| Formula | Symmetry | System | Method | Remark | Result |
|---|---|---|---|---|---|
| monoclinic HfO2 | P21/c | Co on Hf's site, charge -1, spin 2, about C1 symmetry | PBEsol on HSE06 geometries | - | total spin population on the Co atoms 2.94 electrons; total spin population on the Hf atoms 0.04 electrons; total spin population on the O atoms 1.02 electrons |
| gaseous MnCp(CO)2(SMe2) | - | - | ωB97M-V//PBE0-D3(BJ) | - | multiplicity (2S + 1) of the ground state 1 |
| gaseous triazole | - | name: 1,2,4-triazole | ωB97X-D3(BJ) | - | R_C–H 1.080 Å; smallest carbon-nitrogen bond distance 1.315 Å; max. C-N bond distance 1.363 Å; R_N–H 1.006 Å; N–N bond length 1.348 Å |
| gas-phase dissociation AlMe(NEt2)⁺ → Al(NEt2) + CH3⁺ | - | - | ωB97M-V//ωB97X-D3(BJ) | not checked against measurements | 0 K dissociation energy 5.73 eV |